With r2SCAN, we obtain for a carbon-on-nitrogen substitution (CN) in cubic boron nitride (F-43m) (defect charge +1, point group C3v) (remark: the structure may be metastable in r2SCAN) an average distance between the defect C atom and 3 neighboring B atoms of 1.551 Å and a total spin moment m_spin of 0 Bohr magnetons.